SnGeP$_2$ in #122 by PBEsol -> V/N 21.6 A^3/atom